crystal  space group  theory  R(450 nm) [%]  R(550 nm) [%]  R(633 nm) [%]  R(650 nm) [%]
La2Pt4Ga3Si  P-4m2  r2SCAN meta-GGA  49  47  56  57
Nb₃C₂S  P6₃/mmc  r2SCAN meta-GGA  59  66  70  70
Ni₆AlB₂  Immm  r2SCAN meta-GGA  54  61  60  60
LaC2  C2/c  r2SCAN meta-GGA  6  60  75  76
Na2Pd3Si  R-3m  r2SCAN meta-GGA  45  51  48  48
Ca₂LaSn  P4/mmm  r2SCAN meta-GGA  46  48  47  47
Heusler ScPd2Al  Fm-3m  r2SCAN meta-GGA  33  31  61  65
Si-III  -  r2SCAN meta-GGA  55  48  45  44
Ba₂AgAu₄Ge₃  P4̄m2  r2SCAN meta-GGA  51  59  55  54
BaMgIrZn₂  P4/mmm  r2SCAN meta-GGA  36  33  29  28
SrCaIrAl  R3m  r2SCAN+rVV10  51  42  40  39
Ag₉Ga₂Sn  P4/mmm  r2SCAN meta-GGA  55  86  90  90
MgAu₃Ga  Pmmn  r2SCAN meta-GGA  62  71  69  68
La₃Rh₃Sn  Cmcm  r2SCAN meta-GGA  49  49  50  50
Y₅In₃  P6₃/mcm  r2SCAN meta-GGA  40  50  58  57
TiCrGaC  P6̄m2  r2SCAN meta-GGA  45  52  53  52